First-principles data

According to HSE, Cu16Hg7OsSi8Te24S8 (space group Cm) has a computed band gap of 0.59 eV.

Experiment gives As2Te3 (C2/m) a band gap of 1.0 eV (298 K). At the HSE06 with spin-orbit coupling level, rhombohedral As₂Te₃ shows a computed band gap of 0.40 eV.

According to r²SCAN, the Ga₄Zn₄La₃ (107) surface (space group Immm) has a work function of 3.66 eV.

According to r²SCAN, Sr3Ga3TaSi2O14 (space group P321) has a formation energy of -2.92 eV per atom.

At the r2SCAN+rVV10 level, CdCa₄Se₅ (space group R3m) shows a volume of 33.5 Å³ per atom.

According to r2SCAN+rVV10, Nb₂SbO₆F (space group Imma) has a density of 5.01 g/cm³, an energy above competing phases of 180 meV/atom and a cohesive energy of 5.88 eV/atom.

At the r²SCAN level, interstitial He in Zr7Pt10 (space group Cmce) shows a binding energy of one added He atom of -2.53 eV, a volume that one added He atom takes up of 6.2 Å³ and a change of the cell's net moment with one He atom added of 0.00 μB.

At the GGA-PBEsol level, In2Ga4O9 (space group C2/m) shows a magnetic moment of 0.00 μB per atom.

According to r²SCAN, the neutral platinum vacancy in Pt₂MnSc (space group I4/mmm) (Pt-rich) has a formation energy of 1.93 eV.

According to HSE, Hf₃MgN (space group Cmcm) has a computed band gap of 0.00 eV.

At the r2SCAN+U level, CrCa₂O₄ (space group Pna2₁) (remark: the magnetic order is undecided) shows a magnetic moment of 0.00 μB per atom.

At the r²SCAN level, the SnGa₂O₄ (100) surface (space group Ama2) shows an ionization energy of 6.67 eV.

According to r2SCAN+rVV10, TcLi₂I₆ (space group R3̄) has an electron effective mass of 3.57 electron masses.

According to r²SCAN, Ba₂Sb₂O₇ (space group Imma) has a static dielectric constant of 15.4.

In experiments on Mg2GeO4 (Fd-3m), the density is 4.389 g/cm³ (spinel, single crystal, 298 K). In experiments on Mg2GeO4 (spinel, Fd-3m), the optical gap is 5.1 eV (film, spectroscopic ellipsometry). According to HSE, Mg2GeO4 (space group Fd-3m) has a computed least direct gap of 5.25 eV, a computed band gap with spin-orbit coupling of 5.24 eV, a density of 4.39 g/cm³ and an energy above competing phases of -14 meV/atom.

According to HSE06+D3, GaAg₂TlTe₄ (space group I4̄) has a computed band gap of 0.75 eV.